Calculated properties

| compound | space group | case | theory | remark | result |
|---|---|---|---|---|---|
| bare AlN (10-10) substrate | - | Cl atom (in Cl3Ti; bonded to Ti, and to Al of the surface; Cl-Ti 2.49 Å, Cl-surface Al 2.27 Å) of the adsorbed product of the step TiCl4 → TiCl3* + Cl*, θ = 1.08 nm⁻² | HSE06 ΔSCF on r²SCAN+rVV10 geometries | its lab check passed, but had no case like this; the product may have lower forms | core-level Cl 2p3/2 binding energy (from the vacuum level of the adsorbate-free surface, calibrated to one measured line) 204.91 eV |
| Mo(N(CH<sub>3</sub>)<sub>2</sub>)4 on Mo(321) with 5.4 Al atoms per nm² preadsorbed | - | simulation cell of 1.67 nm² in the surface plane | r²SCAN+rVV10//rev-vdW-DF2 | the same calculation in rev-vdW-DF2 missed its lab check on clean surfaces; an adsorbed state may be short-lived; the clean surface was searched harder than the layer | change in adsorption energy from the clean surface (positive if weaker) 1.77 eV |
| InAlP<sub>2</sub> in the P-4m2 structure with 3.12% substitution of In by Mg (3.4×10²⁰ cm⁻³) | - | ordered-alloy model without spin-orbit coupling, periodic arrangement of neutral dopant atoms, undoped bulk r2SCAN cell dimensions | TASK on r²SCAN geometries | the same calculation in HSE06 missed its lab check | optical effective mass (undoped host with as many holes in rigid bands) 0.580 m_e; unscreened plasma energy (undoped host with as many holes in rigid bands) 0.899 eV |
| interfacial diffusion of Zn at the Cu(111)/Ti(0001) coincidence interface | - | near-coincidence match 4:3, rotated through 30°, Ti layer strained in plane by -0.6% and -0.6% | PBEsol | the same calculation in r2SCAN missed its lab check; an idealized interface; may depend on the cell's width | activation energy in the easiest direction minus the bulk's -0.50 eV; activation energy in the easiest direction minus the bulk's, plus the segregation energy -0.53 eV |
| diffusion of the interstitial C along the coincidence interface of Al3Sc(111) with N-terminated WC-type TaN(0001) | - | 1:4 lattice match, 0° rotation, strains of -1.6% and -1.6% in TaN | r2SCAN | this method missed its lab check; an idealized interface | segregation energy from the same defect in bulk Al3Sc (negative if bound) -0.10 eV |
| ferroelectric orthorhombic hafnium oxide | - | vacancy–silicon complex (Vac<sub>O</sub>–Si<sub>Hf</sub>), charge +1, spin 1/2, on the O site with 4 Hf at a mean 2.18 Å, about C1 symmetry, nucleus: O with 3 Hf at 2.04 to 2.14 Å, 5.08 Å from the atom with the most spin | HSE06 | the electron may be partly the host's own | isotropic ¹⁷O hyperfine coupling a -9.51 MHz; axial ¹⁷O hyperfine coupling b (A∥ = a + 2b) -1.70 MHz; quadrupole coupling eQVzz/h of ¹⁷O 2.04 MHz; field-gradient asymmetry η 0.30; net spin on the atom (in its Voronoi cell) 0.012 electrons; net s spin on the atom (in its PAW sphere) 0.001 electrons |
| rutile TiO2 | P42/mnm | vacancy of Ti, net spin 2 μB at charge 0 and 1 μB at charge -1 | HISS | one charge is never the lowest (negative U); one vibration describes it poorly; depends on the cell's size; such values missed their lab check | Huang Rhys factor (charge 0, from the geometry of charge -1) 80; effective phonon energy (charge 0, along the 0/-1 configuration coordinate) 20 meV; Huang Rhys factor (charge -1, from the geometry of charge 0) 59; effective phonon energy (charge -1, along the 0/-1 configuration coordinate) 29 meV |
| α-quartz SiO2 | P3221 | Al on Si's site next to Ga on Si's site, in its lowest form at each charge | DD-r²SCAN | the supercell may bias an open shell's anisotropy; not checked against measurements | slope of the formation energy with tensile biaxial strain in the (001) plane (charge -1, Fermi level at the valence band top) -87 meV/%; slope of the formation energy with tensile strain under uniaxial stress along [100] (charge -1, Fermi level at the valence band top, minimum over orientations) -53 meV/%; slope of the formation energy with tensile strain under uniaxial stress along [100] (charge -1, Fermi level at the valence band top, maximum over orientations) -28 meV/% |